Simulation summary

We ran r²SCAN+rVV10 on the interface between Y (0001) and CaF2 (111) (remark: this method failed a lab check: a work of adhesion's change between two substrates) and found that its interface separation energy is 0.74 J m⁻², its effective work of adhesion min(W_sep, 2γ_metal) is 0.74 J m⁻² and its Young–Dupré contact angle is 113 deg.
We ran r²SCAN+rVV10 on the interface between Ni (111) and N-terminated tungsten carbide-structured TaN (0001) and found that its interface separation energy is 3.72 J m⁻², its effective work of adhesion min(W_sep, 2γ_metal) is 3.72 J m⁻², its Young–Dupré contact angle is 60 deg and its interfacial distance is 1.58 Å.